Calculated properties

Within ωB97M-V/SMD//B3LYP-D4 with 12 explicit outer waters plus a DLPNO-CCSD(T) correction found without them, HF binding to [TiF(OH)(H2O)4]²⁺ in water (giving [TiF2(H2O)4]²⁺ + H2O) (remark: not checked against measurements, and ωB97M-V/SMD's mean absolute error on binding constants is 1.8 log units; a structure keeps a stray imaginary mode) is found to have a log K at 25 °C of -0.4.
The reaction Si-O + NH3 → Si-NH2 + H-O of one molecule with one Si-O bond in amorphous silicon oxycarbide with 9% C and no H (modelled as Si42C10O64) (at one 1.61 Å bond picked as typical, with the attacked Si bonded to 4 O, and the leaving O to 2 Si at an angle of 122° to the bond) was studied in PBE0-D3(BJ) on r2SCAN+rVV10 geometries (remark: the glass is a bond-switching model), where its theoretical E_g (Γ point, unreacted cell without the molecule) equals 6.71 eV, its theoretical cell bandgap at the Γ point with the molecule adjacent, prior to reaction equals 6.66 eV, its theoretical gamma-point energy gap of the simulation cell at the TS geometry equals 6.14 eV and its theoretical HOMO–LUMO gap of the product cell at Γ equals 6.41 eV.
Within ωB97M-V/SMD//B3LYP-D4 with 12 explicit outer waters, VO(H3SiO4)(OH)(H2O)3⁺ (aq) (octahedral, singlet, ligand bound by 1 O, protonated at O ×3; ligand, in any protonation state: silicate) is found to have a summed IAO partial charge of the outer waters of 0.52 e.
Within ωB97M-V/C-PCM//B3LYP-D4, the aqueous cleavage of the Ge-N bond of Ge(OH)3-NHGeH3 (a cluster model of germanium oxynitride) by HF2⁻ (3 further explicit waters, etchant at 1 mol/L, associative path) (remark: this method missed its lab check) is found to have a G_rel of the reactant complex (RC) at 25 °C, with the infinitely separated reactants set to zero of 25.8 kJ/mol, a relative Gibbs energy of TS1 (Ge-F formation, 25 °C, separated reactants taken as zero) of 34.7 kJ/mol, a ΔG(INT1, adduct) at 25 °C relative to separated reactants of -9.9 kJ/mol, a free energy of the second transition state (formation of the Ge–F bond) relative to the isolated reactants at 25 °C of 16.0 kJ/mol, a relative free energy at 25 °C of the adduct formed as the second intermediate, with the sum of the isolated reactants set to zero of -16.2 kJ/mol and a Gibbs free energy of TS3 (Ge-N bond cleavage) relative to the separated reactants at 25 °C of 9.6 kJ/mol.
Within r2SCAN+rVV10 with PBEsol's Born charges and ε∞, the 4-formula-unit perovskite SrTiO3 cell containing 2 Ga in place of Ti and 1 vacant O site (lowest arrangement found, stress-free, space group Amm2, pseudocubic axes a ≤ b ≤ c, single domain at 0 K and fixed strain) (remark: this method missed its lab check; omits the quantum motion that keeps real SrTiO3 non-polar) is found to have an avg. static dielectric constant κ of 47.7, a static dielectric tensor component ε_aa of 34.7, a static κ along the b axis of 84.0 and a total (ionic + electronic) dielectric constant in the c direction of 24.5.
the reaction CH2C* → CH2* + C* on Al/Ir-terminated IrAl(110) was studied in rev-vdW-DF2, where its breaking C–C bond length in the transition state equals 2.19 Å, its magnitude of the imaginary vibrational wavenumber at the saddle point, slab kept rigid equals 253 1/cm, its net Bader charge of the adsorbate at the transition state equals -1.20 e and its ZPE difference between transition state and initial state equals -0.07 eV.
Within r2SCAN + T-matrix and Boltzmann transport, O_N in β-Si3N4 (P63/m) (2c (on the threefold axis) N site, charge -1, no free-carrier scattering, 1e20 defects/cm³, averaged over directions) (remark: this method missed its lab check on dopants that give free carriers; the defect's scattering is probably a little low; this method makes the pure crystal's conductivity far too high) is found to have an additional thermal resistivity at 300 K of 3.9 m K/kW.
Cu2Cd Laves phase (P63/mmc) (r2SCAN structure) was studied in PBEsol + Boltzmann transport with a constant mean free path (remark: not checked against measurements), where its transverse orbital magnetoresistance Δρ/ρ at Bλ = 100 T nm (averaged over three axes) equals 4.5 %, its transverse orbital magnetoresistance Δρ/ρ at Bλ = 1000 T nm (averaged over three axes) equals 74 %, its longitudinal orbital magnetoresistance Δρ/ρ at Bℓ = 100 T nm, averaged over three axes equals 2.5 % and its longitudinal orbital magnetoresistance Δρ/ρ at Bℓ = 1000 T nm, averaged over three axes equals 34 %.
Within harmonic transition-state theory on optB88-vdW//rev-vdW-DF2, the reaction CH2C(C)CH2* + O* → CH2C(C)CH* + OH* on Ru(10-11) (remark: the same calculation in rev-vdW-DF2 missed its lab check on barriers) is found to have a log10 of the forward reaction rate per site in s⁻¹ at unit coverages and 200 °C of -3.1, a log10 of the forward reaction rate per site in s⁻¹ at unit coverages and 300 °C of -0.2, a log10 of the forward reaction rate per site in s⁻¹ at unit coverages and 400 °C of 1.8 and a base-10 logarithm of the per-site reverse rate constant in s⁻¹ at 300 °C and unit coverages of 4.0.
An O atom (bonded to 1 In and 2 Ga at 1.83 to 2.06 Å) in amorphous oxide with a metal composition of In:Ga:Zn = 2:2:1 (defect-free, quenched sample 2) was studied in r2SCAN with semicore states (remark: such values missed their lab check; a learned potential made the glass), where its ¹⁷O QCC (C_Q) equals 4.89 MHz.
Within HSE06 on r2SCAN+rVV10 geometries, layered hexagonal (held flat) AlN with Sc on 33.3% of the cation sites (clamped to the wurtzite phase's (0001) plane at +1% biaxial strain, one quasi-random Al32Sc16N48 cell) (remark: this method missed its lab check) is found to have a theoretical band-gap energy (counting any defect levels) of 2.50 eV.
Within transition-state theory with Eckart tunneling on CCSD(T)//ωB97X-D3(BJ), the gas-phase silylation HfCl4 + SiHCl3 → Hf(SiCl3)Cl3 + HCl (remark: not checked against measurements; its basis overbinds saddles with such heavy atoms, so the barrier is probably too low) is found to have a log10 k at 100 °C (high-pressure limit, k in cm³ molecule⁻¹ s⁻¹) of -43.0, a log10 k at 200 °C (high-pressure limit, k in cm³ molecule⁻¹ s⁻¹) of -36.9, a log10 k at 300 °C (high-pressure limit, k in cm³ molecule⁻¹ s⁻¹) of -33.0 and a log10 k at 400 °C (high-pressure limit, k in cm³ molecule⁻¹ s⁻¹) of -30.2.